First-principles data

Q: What does r²SCAN+rVV10 give for MeOH adsorbed on Si(100)-(2×1), with one OH and one H on each dimer, and every OH on the same side of the row (coverage 0.85 per nm², intact)?
A: The deformation energy of the surface is 0.08 eV, the adsorbate deformation energy is 0.01 eV, the E_int between the deformed adsorbate and surface is -0.85 eV, the nonlocal dispersion component of E_ads is -0.15 eV, the ΔZPE_ads is 0.07 eV and the highest harmonic vibrational frequency of the adsorbate is 3517 1/cm.

Task: estimate the r²SCAN+rVV10 result for EtOH adsorbed on α-cristobalite SiO2(101) with 4.9 Si-CH3 per nm² (coverage 0.61 per nm², intact).
Answer: deformation energy of the surface 0.03 eV, adsorbate deformation energy 0.00 eV, E_int between the deformed adsorbate and surface -0.46 eV and nonlocal dispersion component of E_ads -0.19 eV

Task: estimate the r²SCAN+rVV10 result for acetylacetone (enol) adsorbed on Ru(0001), with a full layer of H in fcc hollows (coverage 0.99 per nm², intact).
Answer: deformation energy of the surface 0.00 eV, adsorbate deformation energy 0.01 eV, E_int between the deformed adsorbate and surface -0.66 eV and nonlocal dispersion component of E_ads -0.49 eV

Q: What does r²SCAN+rVV10 give for SiMe3(NMe2) adsorbed on bare bixbyite In2O3(111) (coverage 0.56 per nm², intact)?
A: The deformation energy of the surface is 0.20 eV, the adsorbate deformation energy is 0.39 eV, the E_int between the deformed adsorbate and surface is -2.03 eV and the nonlocal dispersion component of E_ads is -0.61 eV.

Task: estimate the r²SCAN+rVV10 result for PH3 on unpassivated, bare Ni(111) (coverage 1.20 per nm², intact) (remark: at best metastable, as a reacted form is lower in r2SCAN+rVV10).
Answer: deformation energy of the surface 0.11 eV, adsorbate deformation energy 0.41 eV, E_int between the deformed adsorbate and surface -2.16 eV, nonlocal dispersion component of E_ads -0.27 eV, ΔZPE_ads 0.03 eV and highest harmonic vibrational frequency of the adsorbate 2356 1/cm

Q: What does r²SCAN+rVV10 give for CoCp2 adsorbed on 4H-SiC(0001), with one OH on each top Si atom (coverage 1.02 per nm², intact) (remark: the gap nearly closes, so it's sensitive to the cell and method; an idealized termination)?
A: The deformation energy of the surface is 0.02 eV, the adsorbate deformation energy is 0.00 eV, the E_int between the deformed adsorbate and surface is -0.53 eV and the nonlocal dispersion component of E_ads is -0.39 eV.

Task: estimate the r²SCAN+rVV10 result for N2O on unpassivated, bare Rh(111) (coverage 1.01 per nm², intact) (remark: at best metastable, as a reacted form is lower in r2SCAN+rVV10).
Answer: deformation energy of the surface 0.17 eV, adsorbate deformation energy 3.42 eV, E_int between the deformed adsorbate and surface -4.31 eV, nonlocal dispersion component of E_ads -0.26 eV, ΔZPE_ads -0.01 eV and highest harmonic vibrational frequency of the adsorbate 1508 1/cm

Task: estimate the r²SCAN+rVV10 result for pyridine adsorbed on fluorinated anatase TiO2(101), with 5.2 terminal F and 5.2 bridging F per nm² (coverage 0.86 per nm², intact).
Answer: deformation energy of the surface 1.12 eV, adsorbate deformation energy 0.02 eV, E_int between the deformed adsorbate and surface -1.97 eV and nonlocal dispersion component of E_ads -0.34 eV